Computed values

crystal; space group; case; functional; remark; result; measured
W5RuPt4; P4/mmm; -; HSE06; -; theoretical energy band gap 0.00 eV; -
Sr2Mg4InGe3; P-4m2; neutral Ge vacancy (V_Ge) (4-fold site), 30-atom cell; HSE06; -; mean density of states in a window of roughly ±0.4 eV centred on E_F 0.222 states/eV per atom; -
Mn3PtNi4; Cmmm; -; LDA; -; "mean density of states in a window of roughly ±0.4 eV centred on E_F 1.175 states/eV per atom; spin polarization near E_F 26.58 %; maximum site-projected spin moment 3.277 Bohr magnetons"; -
Ta; Im-3m; (311) surface, 5.4 Å film; HSE06; doubtful: it includes the strain energy of another functional's geometry; specific surface energy 3.04 J/m2; Ta (Im-3m): mean surface energy 2.5 J/m² (at the melting point)
Sc4BiSb2; I-42d; -; r2SCAN+SOC; -; mean density of states in a window of roughly ±0.4 eV centred on E_F 0.963 states/eV per atom; -
CuNO3; R-3c; -; mBJ; -; median optical transition energy 1.145 eV; -
PdGaO2; P6_3/mmc; neutral Ga vacancy (V_Ga), 32-atom cell; PBEsol; -; mean density of states in a window of roughly ±0.4 eV centred on E_F 0.501 states/eV per atom; -
MgSc3S; Pm-3m; -; PBEsol; -; VRH Poisson's ratio 0.225; -
PdNiGe2(010) surface; P2_1/m; 5.3 Å film; HSE06; -; mean density of states in a window of roughly ±0.2 eV centred on E_F 0.278 states/eV per atom; -
LiSr4B3N6; Im-3m; neutral B vacancy, 28-atom cell; optB88-vdW; -; "cell spin magnetic moment 1 Bohr magnetons; maximum site-projected spin moment 0.260 Bohr magnetons"; -
fergusonite GdNbO4(110) surface; -; 4.8 Å film; PBEsol; -; specific surface energy 1.05 J/m2; -
WAu5Pd2; Fmmm; -; PBEsol; -; mean atomic volume 16.2 A^3/atom; -
ZrS3; P2_1/m; freestanding sheet, 2 layers; r2SCAN+D3(BJ); -; ionization potential 6.28 eV; -
CsLiCdTe2; I-4m2; (100) surface, 6.9 Å film; r2SCAN; -; electron affinity (EA) 2.81 eV; -
TiSiO4; I41md; -; rigid-ion Morse (force field); -; mean atomic volume 9.4 A^3/atom; -
GdAu2Si2; I4/mmm; (100) surface, 4.2 Å film; HSE06; -; theoretical energy band gap 0.00 eV; -